| Compound | Symmetry | Theory | Arithmetic mean of the Voigt and Reuss shear moduli [GPa] | Hill Young's modulus EH [GPa] | Second-order elastic constant C11 [GPa] | Second-order elastic constant C12 [GPa] | Second-order elastic constant C13 [GPa] | Second-order elastic constant C33 [GPa] |
|---|---|---|---|---|---|---|---|---|
| Ga2Al2SbAs3 | #115 | PET-OMAD-S (machine-learned potential) | 33.33 | 84.18 | 108.5 | 23.85 | 44.38 | 90.30 |